Computed values

C6H12AgN2O8 [No. 2] | rVV10 | V/N: 9.2 Å^3/atom
BaNiSe2O8 [R-3] | SevenNet-0 (machine-learned potential) (remark: without LO-TO splitting) | maximum zone-center phonon frequency (no LO-TO splitting): 865 cm-1
Ce2Ru2Al2C [C2/m] | PET-OMat-S (machine-learned potential) | formation energy: -0.44 eV atom⁻¹
Pb2HgSe3 (lead mercury selenide) [No. 71] | SCAN | average DOS within approximately ±0.2 eV of the Fermi level: 0.120 states/eV per atom
LiZrCoSi (lithium zirconium cobalt silicide) [No. 216] | HSE06 | calculated energy band gap: 1.78 eV
BaSbH [No. 1], -1.5% biaxial strain parallel to (010) | r2SCAN (remark: doubtful) | direction-averaged hole mass mh (harmonic mean): 0.464 m0
Ba4CaTe5 (barium calcium telluride) [No. 166], -1.5% biaxial strain parallel to (0001) | PET-OMat-S (machine-learned potential) | V/N: 41.3 Å^3/atom
V3WTi2C6 (vanadium tungsten titanium carbide) [No. 164] | PET-OMAD-S (machine-learned potential) | GH: 160.6 GPa | isotropic Young's modulus in the Voigt–Reuss–Hill (VRH) scheme: 402.1 GPa | C11: 476.0 GPa | C12: 149.9 GPa | C13: 183.2 GPa | C33: 441.6 GPa
In4As3Sb [No. 160] | r2SCAN | V/N: 30.2 Å^3/atom
intermetallic RuCu5Al4 [No. 156] | HSE06 | calculated energy band gap: 0.00 eV
C2H6N10O2 [P-1] | AK13 (remark: doubtful) | direction-averaged hole mass mh (harmonic mean): 7.360 m0
PtNiAl2 [P4/mmm] | HSE03 | average DOS within approximately ±0.2 eV of the Fermi level: 0.308 states/eV per atom | mean magnitude of the group velocity on the Fermi surface: 9.145 10⁵ m/s | relative total energy (Fm-3m phase taken as zero): 35.64 meV atom⁻¹
Zr2GeP3 [No. 115] | PBEsol | V/N: 16.8 Å^3/atom
Ag2ZnSiO4 [No. 82] | r2SCAN | median energy of optical excitations: 8.374 eV
HfSeTe [P3m1] | PBEsol | average DOS within approximately ±0.2 eV of the Fermi level: 0.187 states/eV per atom | mean magnitude of the group velocity on the Fermi surface: 3.480 10⁵ m/s
aluminate sodalite Sr4Al6O12S | r2SCAN | formation energy: -3.29 eV atom⁻¹
SnGeSi2O8 [No. 6] | MACE-MPA-0 (machine-learned potential) | formation energy: -2.20 eV atom⁻¹
Sc5RhPd4 [P4/mmm] | optB86b-vdW (remark: doubtful: it includes the strain energy of another functional's geometry) | formation energy: -0.93 eV atom⁻¹
2H-SiGe | r2SCAN | wavenumber of the lowest-lying optical phonon at the Brillouin zone centre (negative if imaginary): 79.12 cm-1
intermetallic Ti2PdAuGa4 [No. 38] | MACE-MPA-0 (machine-learned potential) (remark: doubtful: it relaxed to a cell whose proportions differ from the given one's by over 8%) | GH: 34.97 GPa | isotropic Young's modulus in the Voigt–Reuss–Hill (VRH) scheme: 95.79 GPa | Poisson's ratio (Hill): 0.369 | speed of sound (longitudinal, polycrystalline): 4.429 km s⁻¹ | polycrystalline transverse sound velocity: 2.015 km s⁻¹ | Debye temperature derived from elastic moduli: 266.5 K
cubic LaAlO3 [No. 221] | r2SCAN (remark: without LO-TO splitting) | maximum zone-center phonon frequency (no LO-TO splitting): 673 cm-1
Li10SiP2Se12 [No. 105], uniaxial strain ∥ [100]: +1%, transverse dimensions constant | HSE06 (remark: doubtful) | direction-averaged hole mass mh (harmonic mean): 2.882 m0
Pt5Ge (platinum germanide) [No. 12] | BEEF-vdW | average DOS within approximately ±0.2 eV of the Fermi level: 0.673 states/eV per atom
Ca3Ga2O6 (calcium gallium oxide) [No. 139], uniaxial strain ∥ [100]: +2%, transverse dimensions constant | HSE06 | reflectivity R(λ = 589 nm): 9.460 % | real refractive index (589 nm): 1.888 | extinction coefficient at 589 nm: 0.000 | real refractive index (193 nm): 2.159 | extinction coefficient at 193 nm: 0.239
intermetallic Ir7Al3 [No. 12], -1% biaxial strain parallel to (010) | r2SCAN | average DOS within approximately ±0.2 eV of the Fermi level: 0.437 states/eV per atom | strain energy: 4.252 meV atom⁻¹ | mean biaxial stress (tension positive): -4.987 GPa
B2 CoSi, -3% biaxial strain parallel to (001) | r2SCAN | ρ_calc: 6.973 g cm⁻³ | mean nearest-neighbour (NN) spacing: 2.382 Å | min. Co–1NN distance: 2.382 Å | longest center-to-vertex distance in the Co coordination polyhedron: 2.382 Å | out-of-plane strain normal to (001): 4.495 %; vs lab value: unstrained CoSi (B20, P213): density 6.5 g/cm³
Zn4STe3 [No. 156] | WC | direction-averaged hole mass mh (harmonic mean): 0.213 m0
NbW3S3Se5 [No. 156], -2% biaxial strain parallel to (0001) | HSE06+D3(BJ) | calculated energy band gap: 0.00 eV
Cu2ZnHfS4 (copper zinc hafnium sulfide) [No. 31] | PET-OMat-S+D3(BJ) (machine-learned potential) | V/N: 19.4 Å^3/atom
C14H12O8S4 [P-1] | M06-2X | calculated minimum vertical band gap: 4.004 eV
intermetallic NbVPd6 [No. 187] | PBEsol | V/N: 14.6 Å^3/atom
Mg4TeSeS10 [P-1] | N12-SX | calculated energy band gap: 0.00 eV